DFT results

SiGe₃S₆Se₂ (P1) | r2SCAN (remark: doubtful: it includes the strain energy of another functional's geometry) | ΔH_mix relative to Si₂S₃Se (Cm) and Ge₂S₃Se (Cm): 2.812 meV/atom